Formula  Symmetry  Method  Remark  Result
BiSbSeTe₂  P2/m  PET-OMat-S+D3(BJ) (machine-learned potential)  -  Voigt–Reuss–Hill shear modulus 17.05 GPa; VRH Young's modulus 44.06 GPa; VRH Poisson's ratio 0.292
Fe₂PtNi  Pmmm  SevenNet-l3i5 (machine-learned potential)  doubtful: it relaxed to a cell whose proportions differ from the given one's by over 8%  Voigt–Reuss–Hill shear modulus 68.40 GPa; VRH Young's modulus 180.8 GPa
ordered Mo₀.₇₅W₀.₂₅O₂  P6̄m2  PET-OMAD-S+D3(BJ) (machine-learned potential)  -  Voigt–Reuss–Hill shear modulus 57.31 GPa; VRH Young's modulus 144.4 GPa; highest zone-center phonon frequency of the computed cell 720.2 cm^-1
Ge3Sn3N8  C2  MACE-MPA-0 (machine-learned potential)  -  Voigt–Reuss–Hill shear modulus 56.00 GPa; VRH Young's modulus 148.9 GPa; highest zone-center phonon frequency of the computed cell 724.0 cm^-1